DFT results

As measured, Nb3Si (Pm-3n) has a = 5.12 Å (A15, metastable, made by explosive compression). As measured, Nb3Si (Ti3P type, P42/n) has a density of 7.52 g/cm³ (from lattice parameters).
Q: What does r2SCAN meta-GGA give for A15 Nb₃Si?
A: The density is 7.689 g/cm³, the mean distance to the nearest neighbour is 2.624 Å, the lattice constant a is 5.098 Å and the mean distance from the Nb site to its 14 nearest neighbours is 2.962 Å.

Q: What does r2SCAN meta-GGA give for D022 TaNi3 [I4/mmm] (+1.2% biaxial strain in the (100) plane)?
A: The lowest optical phonon at the zone centre (negative if imaginary) is 159.0 cm⁻¹.